According to DFT-r2SCAN, Si: the Si(001) surface with 2 B, 1 P and 2 H added, and 2 Si removed, structure ce6961 has an energy relative to the starting structure of -3.72 eV.